First-principles data

Ir(cod)Cp adsorbed on Ir(211) precovered with 7.7 CO per nm² (1.82 nm² cell, cod: 1,5-cyclooctadiene) was studied in optB88-vdW//rev-vdW-DF2 (remark: the same calculation in rev-vdW-DF2 missed its lab check on clean surfaces; it binds differently on the clean surface), where its change in adsorbate binding energy from the clean surface (positive = weakened, negative = strengthened) equals 2.15 eV.

CH2CH2OH adsorbed on Ru(0001) precovered with 1.9 (Cp) per nm² (1.59 nm² cell) was studied in optB88-vdW//rev-vdW-DF2 (remark: the same calculation in rev-vdW-DF2 missed its lab check on clean surfaces; the clean surface's cell may differ in width), where its change in adsorbate binding energy from the clean surface (positive = weakened, negative = strengthened) equals 0.14 eV.

Within optB88-vdW//rev-vdW-DF2, CH<sub>2</sub>OH adsorbed on Rh(111) precovered with 1.3 hfac per nm² (1.57 nm² cell, hfac: hexafluoroacetylacetonate) (remark: the same calculation in rev-vdW-DF2 missed its lab check on clean surfaces; the clean surface's cell may differ in width) is found to have a change in adsorbate binding energy from the clean surface (positive = weakened, negative = strengthened) of -0.38 eV.